Computed values

* tetragonal Ag$_6$AuGa [P4/mmm]: r²SCAN CIELAB lightness L* 95, a* -1, b* value 3, C* (CIELAB color) 3
* cubic CsNa$_4$Hg$_3$F$_{12}$ [Im$\bar{3}$]: r²SCAN density of states at the Fermi level 0.76 per eV per atom
* trigonal MgNiCoF$_6$ [P$\bar{3}$1c]: r²SCAN+U calculated direct band gap 4.06 eV
* orthorhombic Sr$_3$Mo$_2$O$_7$ [Immm]: r²SCAN+U principal EFG component V$_{zz}$ at the Mo site 2.62 ×10²¹ V/m², Mo quadrupolar asymmetry parameter η$_Q$ 0.75, Mo NQCC (absolute value) 1.39 MHz, highest pure quadrupole resonance frequency of molybdenum 0.384 MHz
* tetragonal Sc$_2$NiRh$_5$B$_2$ [P4/mbm]: r²SCAN net magnetization 0.15 T, spin polarisation P(E$_F$) -8 %
* monoclinic Li$_2$ScNpCl$_8$ [P2/m]: r²SCAN+rVV10 net magnetization 0.16 T
* monoclinic BaLaPt$_4$Ge$_4$ [Pm]: r²SCAN Fermi-level DOS including spin-orbit effects 0.48 per eV per atom
* orthorhombic SrLaPdAu [Amm2]: r²SCAN strontium 4d density of states at the Fermi energy per eV per strontium atom 0.53, lanthanum 5d density of states at the Fermi energy per eV per lanthanum atom 1.26, lanthanum 4f density of states at the Fermi energy per eV per lanthanum atom 0.10, palladium 4d density of states at the Fermi energy per eV per palladium atom 0.10, gold 5d density of states at the Fermi energy per eV per gold atom 0.047
* monoclinic C$_6$H$_4$N$_2$Se [P2$_1$/c]: r²SCAN+rVV10 energy above the ground-state hull 346 meV atom⁻¹, crystal binding energy relative to isolated atoms 5.04 eV per atom, crystal density 2.00 g/cm3
* monoclinic CmBr$_3$·6H$_2$O [P2/c]: r²SCAN+rVV10 average Bader charge of Cm 2.23 e, average Bader charge of O -1.24 e, average Bader charge of H 0.61 e, average Bader charge of Br -0.70 e
* VSb(SeO3)4 [P21/c]: r²SCAN effective mass of holes in the b direction 8.6 m_0, c-axis hole mass m$_h$,c 8.9 m_0, m*$_h$,a 35 m_0
* CaPt2GaSn [P4/nmm]: r²SCAN plasma frequency 4.70 eV, RMS Fermi velocity 5.59 ×10⁵ m/s, electrical resistivity times electron MFP 12.9 ×10⁻¹⁶ Ω m², smallest principal plasma frequency 2.95 eV, largest intraband plasma frequency 5.36 eV, resistivity × MFP along the best axis 9.84 ×10⁻¹⁶ Ω m²